DFT results

Within TASK, interstitial Si near the interface of SiO2 on Si(001) (model 3) (5.4 Å into the Si from interface 1, bonded to 4 Si at charge +2, bonded to 4 Si at charge -1) (remark: one site in one model; a metastable level in HSE06; the defect moves or rebonds away from this site; its depth differs with its charge; the same calculation in HSE06 missed its lab check) is found to have a Fermi energy relative to the Si VBM at which charge states +1 and 0 are equally stable of 0.27 eV.